First-principles data

| Crystal | Space group | System | Theory | Result | expt. |
|---|---|---|---|---|---|
| BeK2Rb2As2 | R-3m | - | HSE06 hybrid DFT | unit-cell edge length a 5.771 Å; lattice parameter c 26.88 Å; theoretical density 2.622 g/cm³; average nearest-neighbor distance ⟨dNN⟩ 2.890 Å; average distance from As to the nearest atom 2.073 Å | - |
| Au2AgSF2 | Immm | - | DFT (PBEsol) | atomic volume 16.8 Å3/atom | - |
| WSi3C4 | Amm2 | -4.5% biaxial strain parallel to (001) | r2SCAN meta-GGA | unit-cell edge length a 2.931 Å; unit-cell edge length b 6.062 Å; lattice parameter c 9.482 Å; theoretical density 6.232 g/cm³; average nearest-neighbor distance ⟨dNN⟩ 1.865 Å; shortest Si–neighbor distance in the first coordination shell 1.829 Å | - |
| Sr2OIBr | Ima2 | -0.75% biaxial strain parallel to (100) | DFT (PBEsol) | lowest ω_opt(Γ) (< 0 if imaginary) 49.00 cm^-1; mean electronic dielectric constant ε∞ 3.819; zero-frequency electronic refractive index (directional average) 1.954 | - |
| ZnS | P3m1 | +2% biaxial strain in the (11-20) plane | DFT (PBEsol) | energy relative to the unstrained structure 6.764 meV per atom; average of the two in-plane principal stresses (tension taken as positive) 2.795 GPa | - |
| InNiBa | P-6m2 | - | PET-OMat-S (machine-learned potential) | atomic volume 29.4 Å3/atom | - |
| MgO | P6_3/m | - | evGW0@PBEsol | calculated energy band gap 5.84 eV | MgO (Fm-3m): band gap = 7.8 eV (direct) |
| TiPdSn | F-43m | on the lattice of HfPdSn | r2SCAN meta-GGA | lowest ω_opt(Γ) (< 0 if imaginary) 167.0 cm^-1 | - |